Computed values

Task: estimate the PBE+D3(BJ) result for W₃SnS₅Se₃ (space group P3m1, No. 156) (uniaxial [11-20] strain of -3%).
Answer: ⟨ε⊥⟩ 0.739 %

Q: What does DFT (PBEsol) give for ordered Hf₀.₅Ti₀.₅O₂ (space group P-4m2, No. 115)?
A: The lattice parameter along the a axis is 3.467 angstrom, the lattice constant c is 5.112 angstrom, the D_calc is 7.846 g/cm^3, the average nearest-neighbor distance ⟨dNN⟩ is 1.977 angstrom and the shortest distance between titanium and a neighbouring atom is 1.953 angstrom.
Measurements on Hf0.5Ti0.5O2 (Pbcn) find a density of 7.21 g/cm³.

Task: estimate the DFT (PBE) result for ordered Ta₀.₂₅Nb₀.₇₅S₂ (space group P2/m, No. 10) ((001) biaxial strain, ε = +1.5%).
Answer: mean atomic volume 20.0 Å³ per atom

Task: estimate the AM05 result for A15 Nb₃Pt (space group Pm-3n, No. 223).
Answer: density of states within about 0.2 eV of the Fermi energy 1.208 states/eV per atom

Q: What does DFT (r2SCAN) give for tetragonal Ruddlesden-Popper Sr₃Hf₂O₇ ((001) biaxial strain, ε = -0.8%)?
A: The computed lowest direct band-gap energy E_dir is 4.491 eV.

Q: What does PET-OMAD-S (machine-learned potential) give for Mo₆NiRh (space group Pm-3, No. 200)?
A: The mean atomic volume is 14.5 Å³ per atom.

Task: estimate the DFT (LDA) result for Zn6B2C3O3 (space group Pmm2).
Answer: mean atomic volume 11.0 Å³ per atom

Task: estimate the DFT (PBEsol) result for lithium hexafluoroarsenate (space group R-3, No. 148).
Answer: static relative permittivity 5.7

Task: estimate the DFT (PBEsol) result for RuAl₂ (space group I4/mmm, No. 139) (remark: without LO-TO splitting).
Answer: top zone-centre optical mode 451 cm^-1

Q: What does DFT (r2SCAN) give for SnSi₆C₇ (space group R3m, No. 160) ((0001) plane strained biaxially by +3%, remaining dimensions unchanged)?
A: The conduction-band effective mass is 0.39 m_e.

Task: estimate the DFT (PBEsol) result for ordered Mg₀.₂₅Zn₀.₇₅O (space group Pmm2, No. 25) (uniaxial [100] strain of -1.6%).
Answer: E(ε) − E(0) 1.094 meV atom⁻¹ and axial stress under uniaxial loading (tensile positive) -1.709 GPa

Q: What does MACE-MPA-0 (machine-learned potential) give for BiSb (space group F-43m)?
A: The ΔEf is 0.22 eV/atom.

Q: What does AM05 give for rock-salt rubidium hydride?
A: The conduction-band effective mass is 0.47 m_e.

Q: What does MACE-MPA-0 (machine-learned potential) give for LaY (space group P-6m2)?
A: The lowest zone-centre optic mode frequency (negative when imaginary) is 56.92 cm^-1.

Task: estimate the DFT (PBEsol) result for L12 LaPd₃ ((001) biaxial strain, ε = -1%) (remark: without LO-TO splitting).
Answer: top zone-centre optical mode 166 cm^-1

Task: estimate the r²SCAN+rVV10 result for SnO (space group Cmce) (started as Cmce (form 1)).
Answer: lattice parameter along the a axis 4.522 angstrom, unit-cell parameter b 5.149 angstrom, lattice constant c 12.11 angstrom, D_calc 6.343 g/cm^3, average nearest-neighbor distance ⟨dNN⟩ 2.142 angstrom and shortest distance between tin and a neighbouring atom 2.142 angstrom
In experiments on SnO (tetragonal, PbO (red) type, P4/nmm), the density is 6.4 g/cm³ (X-ray).

Q: What does DFT (PBEsol) give for CaAg₂GeO₄ (space group I-42m, No. 121)?
A: The lattice parameter along the a axis is 4.945 angstrom, the lattice constant c is 9.836 angstrom, the D_calc is 5.419 g/cm^3, the average nearest-neighbor distance ⟨dNN⟩ is 1.964 angstrom, the shortest Ge–neighbor distance in the first coordination shell is 1.771 angstrom and the longest Ge bond length in the first coordination shell is 1.771 angstrom.

Q: What does PBE0@PBE give for Ge3Si3N8 (space group C2) (+2% biaxial strain in the (010) plane)?
A: The computed lowest direct band-gap energy E_dir is 5.067 eV.

Task: estimate the DFT (PBEsol) result for Hg2SeTe (space group R3m) (+1% biaxial strain in the (10-10) plane).
Answer: lattice constant c 22.12 angstrom, D_calc 7.909 g/cm^3, average nearest-neighbor distance ⟨dNN⟩ 2.701 angstrom, shortest Se–neighbor distance in the first coordination shell 2.654 angstrom, longest Se bond length in the first coordination shell 2.714 angstrom and εzz (z normal to the (10-10) plane) -1.156 %

Task: estimate the rSCAN result for Hf₃NbN₄ (space group R-3m, No. 166) ((0001) biaxial strain, ε = -3%) (remark: doubtful).
Answer: density of states within about 0.2 eV of the Fermi energy 0.344 states/eV per atom

Task: estimate the DFT (LDA) result for cubic BTO (space group Pm-3m, No. 221) ((001) biaxial strain, ε = -0.8%).
Answer: computed bandgap 1.74 eV
In experiments on unstrained BaTiO3 (Pm-3m), the band gap is 3.41 eV (thermal gap from high-temperature equilibrium conductivity (above 600 C), conductivity minimum vs PO2).

Q: What does DFT (PBE) give for fluorite-type Al₂Cu (space group Fm-3m, No. 225)?
A: The density of states within about 0.2 eV of the Fermi energy is 0.285 states/eV per atom and the average band velocity magnitude at EF is 11.41 10⁵ m/s.

Q: What does revPBE give for Pb₃ZrHfSnO₉ (space group Pm, No. 6) (uniaxial [100] strain of -0.5%) (remark: doubtful)?
A: The conduction-band effective mass is 0.38 m_e.

Q: What does MS2 give for Ge₂V₃C₃Sn₂ (space group P3m1, No. 156) (remark: doubtful: it includes the strain energy of another functional's geometry)?
A: The ΔEf is 0.69 eV/atom.